antipolar o-Hf0.5Zr0.5O2 (Pbca) with 6.25% of cation sites occupied by Ba and 6.25% by W (stress-free, one quasi-random Hf14Zr14Ba2W2O64 cell) was studied in DFT (PBEsol) (remark: not checked against measurements), where its energy relative to the polar Pca21 phase equals -8.9 meV per formula unit. A Ga atom (bonded to 5 O; 3.21 Å from the defect) at an O vacancy holding one H (charge -1; as H on metal; the missing O was bonded to 2 In and 2 Ga; nearest metals Ga at 1.6 Å, Ga at 1.7 Å, In at 2.5 Å, In at 2.9 Å and In at 3.5 Å) in amorphous phase of In-Ga-Zn-O with 3:2:1 cation stoichiometry was studied in r2SCAN meta-GGA (remark: not checked against measurements; a learned potential made the glass; metals trap two of the electrons, and in HSE06 such forms are almost never as stable as charge +1; includes a lasting rearrangement of the glass; without the cell's charged background, about 0.2 eV higher per unit of positive charge; with the core hole its sign may differ), where its initial-state Ga 1s binding-energy shift (relative to its element's mean in the defect-free film) equals 0.13 eV and its initial-state Ga 1s binding-energy shift (relative to the same atom without the defect) equals 0.03 eV. Sn-doped t-HfO2 (P42/nmc, 6.25% Sn on cation sites) (clamped to the polar phase's (001) plane at -2% biaxial strain, in its own lowest orientation, one quasi-random Hf30Sn2O64 cell) was studied in r2SCAN+rVV10 (remark: this method missed its lab check; the tetragonal cell is distorted, and is tetragonal only on average), where its energy relative to the polar Pca21 film equals 63.1 meV per formula unit. Within PBEsol on HSE06 geometries, the titanium-lithium pair (TiGa–LiGa) in monoclinic gallium oxide (charge +1, spin 1, on the Ga site with 4 O at a mean 1.84 Å and the Ga site with 6 O at a mean 2.00 Å, about C1 symmetry, nucleus: O with 2 Ga at 1.89 to 2.01 Å and 1 Li at 1.93 Å, with the most spin) is found to have an isotropic ¹⁷O hyperfine coupling a of -16.4 MHz, an axial ¹⁷O hyperfine coupling b (A∥ = a + 2b) of -47.7 MHz, a quadrupole coupling eQVzz/h of ¹⁷O of -7.88 MHz and a net spin on the atom (in its Voronoi cell) of 0.628 electrons. Within r2SCAN+rVV10, the reaction La-O + H2 → La-H + H-O of one molecule with one La-O bond in amorphous La2O3 (at one 2.31 Å bond picked as typical, with the attacked La bonded to 5 O, and the leaving O to 4 La at angles of 98°, 103° and 124° to the bond, with the molecule beside it, before it reacts) (remark: a learned potential made the glass; other bonds change too) is found to have a Bader charge of the attacked La of 2.03 e, a Bader charge of the leaving O of -1.36 e, a Bader charge of the molecule's attacking H of 0.01 e and a Bader charge of the transferred H of -0.06 e. An ordered monolayer of the carboxylic acid C7H5F9O2 (R-COOH → RCOO* + H*, R = 1H,1H,2H,2H-perfluorohexyl, H* on a surface anion) on unmodified HfO2(001) in the monoclinic phase (3.79 molecules per nm², 1 per cell) was studied in optB88-vdW on rev-vdW-DF2 geometries (remark: this kind of calculation missed its lab check; such changes were mostly too negative; the surface may rebuild to a lower form; includes a rearrangement of the surface), where its change in work function on coating (the step in the vacuum level, with no band bending) equals -0.03 eV. Within harmonic transition-state theory on optB88-vdW//rev-vdW-DF2, the reaction WO2Cl* → WO2* + Cl* on Si-terminated tetragonal WSi2(112) precovered with 12.9 O per nm² (1.24 nm² cell) (remark: the same calculation in rev-vdW-DF2 missed its lab check on clean surfaces' barriers; the surface itself rearranges; the layer rearranges into a higher form than its reference, and a lower one may exist; the saddle has no imaginary mode on a rigid slab; may include a further rebuilding of the surface) is found to have a log10 of the forward rate constant in s⁻¹ (200 °C) of 9.0, a log10 of the forward rate constant in s⁻¹ (300 °C) of 9.6, a log10 of the forward rate constant in s⁻¹ (400 °C) of 10.0 and a log10 of the backward rate constant in s⁻¹ (300 °C, per site at unit coverages) of 12.4. Within DFT-LDA, an anatase TiO2 supercell of 24 formula units with 2 Ti replaced by Y and 1 O vacancy (lowest arrangement found, stress-free, space group Pm, the ideal anatase cell's axes a ≤ b) (remark: not checked against measurements) is found to have a lattice constant a of 3.758 Å, a lattice constant b of 3.759 Å, a lattice constant c of 9.732 Å and a volume per formula unit of 34.37 Å³. Within r2SCAN meta-GGA, a Ge dangling bond (backed by three Ge) with added OH near the interface of GeO2 on Ge(001) (0.8 Å into the Ge from interface 1) (remark: one site in one model; the site was built around H, so may be tight; a lower structure may be missing; not checked against measurements) is found to have a passivation reaction energy (negative if exothermic) exchanging atoms with O2 molecules and H2 molecules (Fermi level at mid-gap of Ge) of -2.81 eV and a passivation reaction energy (negative if exothermic) from H2O, releasing 1/2 H2 (Fermi level at mid-gap of Ge) of -0.32 eV. a single Ga atom adsorbed on Ru(0001) was studied in transition-state theory on RPBE with r2SCAN+rVV10's prefactor (remark: the same calculation in r2SCAN+rVV10 missed its lab check on barriers), where its rate per path of hopping in the easiest direction (25 °C) equals 1.8e+10 s⁻¹ and its rate per path of hopping in the easiest direction (100 °C) equals 4.9e+10 s⁻¹. Within RPBE on r2SCAN geometries, vacancy-mediated migration of bismuth in HfB2 (hafnium diboride) in P6/mmm (on Hf's site, paired with a vacancy of Hf) (remark: not checked against measurements; may not be converged with the cell's size) is found to have a solute-vacancy binding energy (positive if they attract) of 0.45 eV. one Sr atom on free-standing monolayer 1H-MoSe2 with O in place of one Se of the upper face (at the transition state for passing through) was studied in r2SCAN+rVV10, where its height above the sheet's mid-plane equals -0.37 Å, its Bader charge of Sr equals 1.26 e, its Hirshfeld moment of Sr equals 0.00 μB, its net spin moment equals 0.0 μB, its shortest Sr-O distance equals 2.23 Å and its shortest Sr-Mo distance equals 2.52 Å. Within HSE06 hybrid DFT, Mg on Ga's site next to a vacancy of P in zinc-blende GaP in F-43m (charge -1, spin 1/2, about Cs symmetry, nucleus: Ga with 4 P at 2.36 to 2.37 Å, 3.98 Å from the atom with the most spin) (remark: the isotropic part lacks core polarization) is found to have a principal ⁶⁹Ga hyperfine value (smallest in size) of 74.4 MHz, a principal ⁶⁹Ga hyperfine value (middle in size) of 75.5 MHz and a principal ⁶⁹Ga hyperfine value (largest in size) of 86.3 MHz. A Mo atom (bonded to 2 O and 2 Cl, and to O of the surface) of intact adsorbed MoO2Cl2 on OH-terminated AlN(0001) with H2O replacing OH on one in four of the top Al atoms (coverage 1.00 per nm²) was studied in r2SCAN on r2SCAN+rVV10 geometries (remark: the slab has an unscreened polarization field; the surface is metastable, as it has a lower form; less sure, as electrons probably drifted into a level that the hole pulls down), where its Bader charge of Mo (with the core hole, counting its charge) equals 2.21 e and its adsorbate's gain of Bader electrons with the core hole (which overstates the charge transfer) equals 0.36. Within PBEsol on rescaled r2SCAN geometries, the complex of off-centre F_Mo with one H interstitial in Mo (molybdenum) in Im-3m (108-site supercell) (remark: not checked against measurements; may include binding to the vacancy beside F; the interaction reaches far, so further shells and periodic images may matter) is found to have a binding energy (of the most stable configuration found, positive if they attract) of 0.994 eV. A Cl atom (in ClF, which has no bond to the surface; bonded to F) of reacted ClF3 (split into ClF (with no bond to the surface) and 2 × F (on Ge)) on Ge(100)-(2×1), with one OH and one H on each dimer, and every OH on the same side of the row (coverage 0.78 per nm²) was studied in r2SCAN on r2SCAN+rVV10 geometries (remark: other products may be lower), where its Bader charge of Cl (ground state) equals 0.38 e. A Zn atom (bonded to 5 O; 3.46 Å from the defect) at an O vacancy (charge +2; the missing O was bonded to 2 In and 1 Zn; nearest metals In at 2.3 Å, In at 2.5 Å, Zn at 2.8 Å, Ga at 2.9 Å and Ga at 3.0 Å) in amorphous phase of In-Ga-Zn-O with 2:1:3 cation stoichiometry was studied in LAK on r2SCAN geometries (remark: such values missed their lab check; a learned potential made the glass), where its quadrupole coupling C_Q of ⁶⁷Zn equals 17.5 MHz. The ligand transfer O* + CF4 → O-CF3* + F*, which hands F to a top Sn atom (originally bonded to 5 O) on (110) face of rutile SnO2 without adsorbates (1.29 nm² cell) was studied in r2SCAN+rVV10 (remark: sensitive to the slab's thickness), where its length of the new F-Sn bond in the product equals 1.92 Å and its length of the new C-O bond in the product equals 1.34 Å. carbon interstitial near the interface of nitrided SiO2 on polar 4H-SiC surfaces (5.6 Å into the amorphous SiO2 from interface 1, the Si face, (0001), of 4H-SiC against nitrided SiO2, bonded to 1 O + 1 Si at charge +2, bonded to 1 O + 2 Si at charge -1, Fermi level at the VBM of 4H-SiC, against graphite) was studied in HSE06 hybrid DFT (remark: one site in one model; includes a wider rearrangement of the stack; not checked against measurements), where its formation energy (charge +1) equals 4.50 eV, its formation energy (charge 0) equals 4.33 eV and its formation energy (charge -1) equals 7.51 eV. gaseous GaClBr2 (name: dibromochlorogallium) was studied in binary-encounter-Bethe (BEB) theory on G0W0 levels//ωB97X-D3(BJ) (remark: this method missed its lab check), where its peak total electron-impact ionization cross section equals 13.9 Å². Within PBEsol on r2SCAN geometries, vacancy-mediated migration of iridium in Al3Ni2 in P-3m1 (on Al's site, paired with a vacancy of Al, rich limits set by the pure elements or spontaneous vacancies, ignoring other compounds) (remark: the same calculation in r2SCAN missed its lab check; diffusion in real samples may be far faster) is found to have an activation energy of diffusion with equilibrium vacancies (Ni-rich) of 3.17 eV and an activation energy of diffusion with equilibrium vacancies (Al-rich) of 4.20 eV. An H atom (of a hydroxyl; nearest O at 0.968 and 1.91 Å; its O has Ga at 1.89 Å (which has 5 O), Zn at 1.95 Å (4 O)) at interstitial H (charge +1; as a hydroxyl; nearest metals Zn at 2.4 Å, Ga at 2.4 Å, Ga at 2.6 Å, Zn at 2.6 Å and Ga at 2.8 Å) in non-crystalline Ga-Zn oxide of metal composition Ga:Zn = 2:1 was studied in r2SCAN meta-GGA (remark: such values missed their lab check, which had only other elements; a learned potential made the glass; includes a lasting rearrangement of the glass), where its quadrupole coupling C_Q of ²H equals 0.281 MHz and its field-gradient asymmetry η equals 0.05. Co_6/IrO2(110) (clean surface) (lowest form found, unreacted with the surface) was studied in r2SCAN+rVV10 (remark: this method missed its lab check; may include a change of the surface itself; the thin slab distorts; the reference is hcp Co, though this method puts fcc lower), where its energy per atom relative to the bulk metal equals 0.45 eV. The reaction OH* + aniline → NHPh* + H2O (surface group's replacement) on non-crystalline InGaZnO4 bearing 6.9 surface OH groups per nm² (1.16 nm² cell) was studied in rev-vdW-DF2//r2SCAN+rVV10 (remark: not checked against measurements; one patch of a glass that a learned potential made; other bonds change too), where its reaction energy (from the separated reactants to the separated products) equals 0.33 eV and its desorption energy of the gaseous product equals 0.93 eV. A surface C atom (bonded to 3 H, and to N of the adsorbate; 2.1 Å above the adsorbate-free surface's top heavy atom) beside reacted SiMe3(NMe2) (split into C3H9Si (on O) and C3H9N (with CH3 from the slab, with no bond to the surface)) on SiO2(101) (α-cristobalite, 4.9 OCH3 nm⁻²) (coverage 0.61 per nm²) was studied in HSE06 ΔSCF on r2SCAN+rVV10 geometries (remark: its lab check passed, but had no case like this; other products may be lower), where its core-level C 1s binding energy (from the vacuum level of the adsorbate-free surface, calibrated to one measured line) equals 290.36 eV. Within rev-vdW-DF2, the elementary step Al(CH3)2Cl* → Al(CH3)Cl* + CH3* on Al3Sc(111) (Al/Sc termination) precovered with 2.5 acetylacetonate per nm² (2.03 nm² cell, acac: acetylacetonate) (remark: this method missed its lab check on clean surfaces' barriers; the barrier may be too high, as the path starts above the reactants' lowest state; it binds differently on the clean surface; the clean surface's cell may differ in width) is found to have an energy of the transition state less that on the clean surface, both relative to the gas of 0.80 eV. an unsupported (010) nanosheet comprising 6 cationic layers of antipolar Pbca-Hf0.5Zr0.5O2 (indexed on a 10.0 × 5.2 × 5.1 Å cell, Hf and Zr in alternate planes, with 2 × (O replaced by 2 F) on each face per 51 Å² cell) was studied in LDA on r2SCAN+rVV10 geometries (remark: not checked against measurements; the bare film is only metastable), where its energy change from the bare film (per O replaced by 2 F, taking up HF and giving off H2O, negative if favorable) equals -3.015 eV. Within rev-vdW-DF2//r2SCAN+rVV10, the reaction In(CH3)2* → InCH3* + CH3* (decomposition of an adsorbed fragment; the group's CH3 moves to a surface Ga atom that is three or more bonds from its site, and its In atom bonds to a surface As atom that is two bonds from its site) at two bonded surface atoms (Ga-CH3 and As-In(CH3)2) on otherwise clean GaAs(110) (1.35 nm² cell) (remark: not checked against measurements; the surface rearranged as it relaxed) is found to have a reaction energy (to the product, at the best site found) of -0.18 eV. a near-interface Ge vacancy in a pseudomorphic Si0.5Ge0.5/Si(001) heterostructure (2.1 Å into the Si0.5Ge0.5 from interface 1, at a site bonded to 4 Si) was studied in HISS (remark: one site in one model; a metastable level in HSE06; a nearby site is lower; a lower state of another sort isn't counted; not converged with the cell's size; the same calculation in HSE06 missed its lab check), where its transition level above valence band of Si0.5Ge0.5 (0/-2) equals 0.58 eV. Within RPBE on r2SCAN geometries, vacancy-mediated migration of magnesium in AlTa2C in P63/mmc (on Al's site, paired with a vacancy of Al) (remark: not checked against measurements; activation energies built on it missed their lab check) is found to have a migration barrier (within the (001) plane) of 0.80 eV and a top of the highest hop in which the guest moves (above the lowest guest-vacancy pair) of 0.80 eV. gaseous SiMe2(vinyl) (name: dimethyl(vinyl)silicon) was studied in binary-encounter-Bethe (BEB) theory on G0W0 levels//ωB97X-D3(BJ) (remark: not checked against measurements), where its electron-impact ionization rate coefficient (Maxwellian electrons, kT = 2 eV) equals 7.4e-16 m³/s, its electron-impact ionization rate coefficient (Maxwellian electrons, kT = 3 eV) equals 4.6e-15 m³/s, its electron-impact ionization rate coefficient (Maxwellian electrons, kT = 5 eV) equals 2.5e-14 m³/s and its electron-impact ionization rate coefficient (Maxwellian electrons, kT = 10 eV) equals 1.2e-13 m³/s. Within HSE06 on r2SCAN geometries, an O atom (bonded to 2 In and 1 Ga at 1.83 to 2.12 Å) in amorphous In-Ga oxide (In:Ga = 1:2) (defect-free, quenched sample 4) (remark: such values missed their lab check; a learned potential made the glass) is found to have a quadrupole coupling C_Q of ¹⁷O of 6.06 MHz.